Simulation summary

Task: estimate the harmonic transition-state theory on RPBE//rev-vdW-DF2 result for the reaction SiH3I* → SiH2I* + H* on Sc/Si-terminated ScSi(010) (axes c < a < b) (remark: a bond is so stretched that an adsorbate may be little more than its pieces; the path may rise further; the barrier may be far too high, as the path may not begin at the reactant's lowest pose; it probably has a faster way to split; only an estimate, as no saddle converged).
Answer: common logarithm of the rate constant of the back reaction in s⁻¹ per site, at 300 °C and unit coverages -0.8